clean tungsten (110) surface, reaction [C7H17NO2Si]H* + Hf(NMe2)4 → [C7H17NO2Si]Hf(NMe2)3* + HNMe2 (Hf(NMe2)4 = tetrakis(dimethylamido)hafnium) at a full inhibitor layer of (3-aminopropyl)triethoxysilane (bound by APTES → SiC7H18NO2* + C2H5O*; 1.3 per nm²), surface cell area 1.48 nm², p = 10 Pa by transition-state theory on r²SCAN+rVV10 (remark: not checked against measurements; the reference layer relaxed to a lower form; with estimated vibrations) → log10 of the net rate per site in s⁻¹, ignoring competing reactions (150 °C) -7.2, log10 of the net rate per site in s⁻¹, ignoring competing reactions (250 °C) -7.1, log10 of the net rate per site in s⁻¹, ignoring competing reactions (350 °C) -7.1
amorphous HfO2 with 6.7 OH/nm², reaction OH* + OctPO3H2 → C8H18O3P* + H2O (with further changes of bonds; OctPO3H2 = octylphosphonic acid), surface cell area 2.39 nm², p = 10 Pa by transition-state theory on HSE06-D3(BJ)//r²SCAN+rVV10 (remark: r2SCAN+rVV10 missed its lab check on sticking probabilities; a lower path may exist; no saddle was found; one patch of a glass that a learned potential made; other bonds change too; with estimated vibrations) → log10 of the net rate per site in s⁻¹, ignoring competing reactions (150 °C) 4.3, log10 of the net rate per site in s⁻¹, ignoring competing reactions (250 °C) 4.2, log10 of the net rate per site in s⁻¹, ignoring competing reactions (350 °C) 4.2, log10 of the net rate per site in s⁻¹, ignoring competing reactions (450 °C) 4.1
amorphous SiO2 with 4.1 OH/nm², reaction Co(CO)3(NO) → Co(CO)2(NO)* + CO, surface cell area 1.45 nm², p = 10 Pa by transition-state theory on ωB97M-V//r²SCAN+rVV10 (remark: r2SCAN+rVV10 missed its lab check on sticking probabilities; its electronic state is in doubt; one patch of a glass that a learned potential made; the slab has a lower form) → log10 of the net rate per site in s⁻¹, ignoring competing reactions (150 °C) -4.7, log10 of the net rate per site in s⁻¹, ignoring competing reactions (250 °C) -3.6, log10 of the net rate per site in s⁻¹, ignoring competing reactions (350 °C) -2.9, log10 of the net rate per site in s⁻¹, ignoring competing reactions (450 °C) -2.3
Si-OH/Ge-H-terminated Si0.5Ge0.5(100), every dimer having OH on its Si and H on its Ge, on alternate sides of the row, reaction Ge-H* + Ru(EtCp)2 → Ge-Ru(EtCp)* + EtCpH (Ru(EtCp)2 = bis(ethylcyclopentadienyl)ruthenium) at a full inhibitor layer of (dimethylamino)trimethylsilane (bound by SiMe3(NMe2) + H* → SiC3H9* + C2H7N; 3.3 per nm²), surface cell area 1.22 nm², p = 10 Pa by transition-state theory on optB88-vdW//r²SCAN+rVV10 (remark: not checked against measurements; a structure isn't fully relaxed; from a constrained structure, not a true saddle; one random arrangement of the alloy; the final products' energy is unknown; with estimated vibrations) → log10 of the net rate per site in s⁻¹, ignoring competing reactions (150 °C) -70.9, log10 of the net rate per site in s⁻¹, ignoring competing reactions (250 °C) -57.5, log10 of the net rate per site in s⁻¹, ignoring competing reactions (350 °C) -48.4
bare Cu(111), reaction Ru(dmpd)2 → Ru(dmpd)* + dmpd* (Ru(dmpd)2 = bis(2,4-dimethylpentadienyl)ruthenium) at a full inhibitor layer of butanethiol (bound by BuSH → C4H9S* + ½ H2; 6.1 per nm²), 1.48 nm² cell, gas at 10 Pa by transition-state theory on r²SCAN+rVV10 (remark: not checked against measurements; a surface atom is drawn up, over an unknown barrier; from a constrained structure, not a true saddle; the final products' energy is unknown; with estimated vibrations) → log10 of the net rate per site in s⁻¹, ignoring competing reactions (150 °C) -49.1, log10 of the net rate per site in s⁻¹, ignoring competing reactions (250 °C) -39.8, log10 of the net rate per site in s⁻¹, ignoring competing reactions (350 °C) -33.5
dimerized Si(100)-(2×1) surface saturated with one H atom per dimer atom, reaction Si-H* + MoO2(acac)2 → Si-MoO2(acac)* + Hacac (MoO2(acac)2 = bis(acetylacetonato)dioxomolybdenum), surface cell area 2.36 nm², p = 10 Pa by transition-state theory on ωB97M-V//r²SCAN+rVV10 (remark: r2SCAN+rVV10 missed its lab check on sticking probabilities; with estimated vibrations) → log10 of the net rate per site in s⁻¹, ignoring competing reactions (150 °C) -20.0, log10 of the net rate per site in s⁻¹, ignoring competing reactions (250 °C) -16.7, log10 of the net rate per site in s⁻¹, ignoring competing reactions (350 °C) -14.4, log10 of the net rate per site in s⁻¹, ignoring competing reactions (450 °C) -12.7
clean molybdenum (110) surface, reaction MoO2Cl2 → MoO2Cl* + Cl* at a full inhibitor layer of 1,3-diisopropylimidazol-2-ylidene (bound by IiPr → C9H15N2* + ½ H2; 2.0 per nm²), less one molecule per cell,, surface cell area 1.54 nm², p = 10 Pa by transition-state theory on optB88-vdW//r²SCAN+rVV10 (remark: not checked against measurements; an upper limit; with estimated vibrations) → log10 of the net rate per site in s⁻¹, ignoring competing reactions (250 °C) 4.2, log10 of the net rate per site in s⁻¹, ignoring competing reactions (400 °C) 4.2, log10 of the net rate per site in s⁻¹, ignoring competing reactions (550 °C) 4.1
pristine (100) surface of TiN, reaction Mo(CO)6 → Mo(CO)5* + CO* at a full inhibitor layer of 1,3-dimethylimidazol-2-ylidene (bound by IMe → C5H7N2* + ½ H2; 3.4 per nm²), surface cell area 1.78 nm², p = 10 Pa by transition-state theory on r²SCAN+rVV10 (remark: not checked against measurements; a product has no bond to the surface, and might desorb; an unconfirmed saddle; its electronic state is in doubt; the adsorbed precursor is ionized, so this holds only at about one per cell; the product can fall back, so it assumes a further step that takes 1 s; with estimated vibrations) → log10 of the net rate per site in s⁻¹, ignoring competing reactions (150 °C) -6.4, log10 of the net rate per site in s⁻¹, ignoring competing reactions (250 °C) -8.2, log10 of the net rate per site in s⁻¹, ignoring competing reactions (350 °C) -9.4
clean platinum (111) surface, reaction HfCp(NMe2)3 → C11H22HfN3* + H* (by C-H scission; HfCp(NMe2)3 = (cyclopentadienyl)tris(dimethylamido)hafnium), surface cell area 1.07 nm², p = 10 Pa by transition-state theory on optB88-vdW//r²SCAN+rVV10 (remark: r2SCAN+rVV10 missed its lab check on sticking probabilities; its electronic state is in doubt; with estimated vibrations) → log10 of the net rate per site in s⁻¹, ignoring competing reactions (150 °C) 3.2, log10 of the net rate per site in s⁻¹, ignoring competing reactions (250 °C) 4.1, log10 of the net rate per site in s⁻¹, ignoring competing reactions (350 °C) 4.0, log10 of the net rate per site in s⁻¹, ignoring competing reactions (450 °C) 4.0
a-Si3N4 with 4.3 NH2/nm² and 4.3 NH/nm², reaction N-H* + HfCl4 → N-HfCl3* + HCl at a full inhibitor layer of pinacolborane (bound by HBpin + H* → BC6H12O2* + H2; 1.7 per nm²), less one molecule per cell,, surface cell area 1.16 nm², p = 10 Pa by transition-state theory on optB88-vdW//r²SCAN+rVV10 (remark: not checked against measurements; its edge-sharing tetrahedra may be unusually reactive; one patch of a glass that a learned potential made; the slab has a lower form; with estimated vibrations) → log10 of the net rate per site in s⁻¹, ignoring competing reactions (150 °C) 1.8, log10 of the net rate per site in s⁻¹, ignoring competing reactions (250 °C) 4.0, log10 of the net rate per site in s⁻¹, ignoring competing reactions (350 °C) 4.1
clean ruthenium (0001) surface, reaction Al(iBu)3 → C12H26Al* + H* (by C-H scission; Al(iBu)3 = triisobutylaluminium) at a full inhibitor layer of butanethiol (bound by BuSH → C4H9S* + ½ H2; 5.7 per nm²), less one molecule per cell,, surface cell area 1.57 nm², p = 10 Pa by transition-state theory on optB88-vdW//r²SCAN+rVV10 (remark: not checked against measurements; an unconfirmed saddle; assumes that the H is carried off; with estimated vibrations) → log10 of the net rate per site in s⁻¹, ignoring competing reactions (150 °C) 0.1, log10 of the net rate per site in s⁻¹, ignoring competing reactions (250 °C) -0.4, log10 of the net rate per site in s⁻¹, ignoring competing reactions (350 °C) -0.7
amorphous InGaZnO4 with 6.9 OH/nm², reaction MoF6 → MoF5* + F* (with one of the surface's O pulled off it and onto the Mo), surface cell area 1.16 nm², p = 10 Pa by transition-state theory on rev-vdW-DF2//r²SCAN+rVV10 (remark: this method missed its lab check on sticking probabilities; a lower, reacted state exists; an approximate top, which may be no true saddle; includes a rearrangement of the surface; one patch of a glass that a learned potential made; other bonds change too; the product can fall back, so it assumes a further step that takes 1 s; the saddle covers only part of the step; the saddle may be that of another motion; the slab has a lower form; with estimated vibrations) → log10 of the net rate per site in s⁻¹, ignoring competing reactions (150 °C) 2.5, log10 of the net rate per site in s⁻¹, ignoring competing reactions (250 °C) 2.3, log10 of the net rate per site in s⁻¹, ignoring competing reactions (350 °C) 1.9, log10 of the net rate per site in s⁻¹, ignoring competing reactions (450 °C) 0.2
amorphous Al2O3 with 7.2 OH/nm², reaction O-H* + AsH3 → O-AsH2* + H2 (with that O pulled off the surface in the product's settled form, so that the unit has no bond to the surface), surface cell area 1.11 nm², p = 10 Pa by transition-state theory on rev-vdW-DF2//r²SCAN+rVV10 (remark: this method missed its lab check on sticking probabilities; a lower path may exist; a product has no bond to the surface, and might desorb; includes a surface proton's move; one patch of a glass that a learned potential made; the slab has a lower form) → log10 of the net rate per site in s⁻¹, ignoring competing reactions (150 °C) -16.5, log10 of the net rate per site in s⁻¹, ignoring competing reactions (250 °C) -13.3, log10 of the net rate per site in s⁻¹, ignoring competing reactions (350 °C) -11.1, log10 of the net rate per site in s⁻¹, ignoring competing reactions (450 °C) -9.5